Calculated properties

GaNbO$_4$ (space group I$\bar{4}$, No. 82); BLYP; effective mass of electrons 1.81 m_0
PdSe$_2$ (space group Pa$\bar{3}$, No. 205), under 4 GPa pressure; PBEsol; Voigt–Reuss–Hill shear modulus 28.11 GPa; isotropic Young's modulus in the Voigt–Reuss–Hill (VRH) scheme 78.09 GPa; Hill-averaged Poisson ratio 0.389; longitudinal sound velocity v$_l$ (polycrystalline) 4.443 km/s; aggregate shear-wave velocity V$_S$ 1.893 km/s; Debye temperature from elastic constants 240.2 K
La$_2$VAsO$_8$ (space group I$\bar{4}$m2, No. 119); HSE06+BSE (remark: doubtful); electron–hole binding energy of the lowest direct excitonic state 1.636 eV; lowest dipole-allowed exciton energy 3.884 eV; refractive index n at 589 nm with electron-hole interaction 2.002
MgZn7O8 (space group P3m1), +3% biaxial strain in the (0001) plane, other dimensions held; r²SCAN; nearest-neighbor distance averaged over all atoms 2.011 Å; shortest bond length from O to its first coordination sphere 2.008 Å; largest O–ligand distance in the first coordination shell 2.020 Å
tetragonal Li2RbF3 (space group I4/mmm); AFQMC; E$_{coh}$ 4.220 eV per atom
SrMg$_3$Cu$_2$ (space group P6/mmm, No. 191); HSE06 (remark: doubtful: it includes the strain energy of another functional's geometry); enthalpy of formation -0.05 eV per atom
HgGaAlTeSe$_3$ (space group P1, No. 1); PBEsol (remark: doubtful); average high-frequency dielectric constant 8.787; long-wavelength refractive index n$_∞$ averaged over polarisation directions 2.964
YScPd$_2$ (space group Fm$\bar{3}$m, No. 225); PBEsol; elastic modulus C$_{44}$ 28.34 GPa; free-carrier plasma energy averaged over all directions 6.393 eV; directionally averaged resistivity–mean free path product 8.445 10⁻¹⁶ Ω m²; Hill-averaged Poisson ratio 0.374; longitudinal sound velocity v$_l$ (polycrystalline) 4.468 km/s; aggregate shear-wave velocity V$_S$ 2.006 km/s
Ga4TeSeS2 (space group Cm, No. 8), +2% biaxial strain in the (100) plane; PET-OMAD-S+D3(BJ) (machine-learned potential); energy relative to the unstrained structure 6.349 meV/atom; half-trace of the in-plane stress tensor (compression negative) 2.102 GPa
Ba$_4$Au (space group Pm$\bar{3}$m, No. 221); PBEsol; volume per atom 52.6 Å^3/atom
Y$_2$MoWO$_8$ (space group C2, No. 5); HSE06 (remark: doubtful); calculated band gap E$_g$ 1.21 eV
NiAu3 (space group P4/mmm), -1.5% biaxial strain in the (001) plane; PBEsol; volume per atom 15.3 Å^3/atom
Fe$_2$Pd$_3$Ni (space group C2/m, No. 12); PBEsol; volume per atom 13.0 Å^3/atom
YAlN$_2$ (space group P3m1, No. 156); LDA; volume per atom 13.8 Å^3/atom
HfNbCN (space group Pmma, No. 51); r²SCAN; electron-phonon coupling parameter 0.600; electron mean free path λ (300 K) 4.976 nm
YPdAl$_5$ (space group P4/mmm, No. 123); r²SCAN; electron-phonon resistivity at 300 K 12.1 μΩ cm